First-principles data

Na5LiTePo2 [Imm2]
functional: optB88-vdW
volume: 32.7 Å³/atom

CaIn2O4 (calcium indium oxide) [Fd-3m], (001) biaxial strain, ε = -2.4%
functional: SevenNet-0 (machine-learned potential)
volume: 14.5 Å³/atom

Al3Cu2 [I4/mmm], at 4 GPa
functional: PBEsol
volume: 13.5 Å³/atom

Ti3In2Al [P4/mmm]
functional: PBEsol
volume: 17.5 Å³/atom